DFT results

rev-vdW-DF2 gives solid Ni2(C8H20O4Sb)4 (molecular crystal, space group P-1, 1 formula unit per primitive cell) an average Ni–O bond length of 2.078 angstrom, a shortest intermolecular Sb···H distance of 3.20 angstrom, a shortest intermolecular O···H distance of 2.43 angstrom and a shortest intermolecular H···H distance of 2.24 angstrom.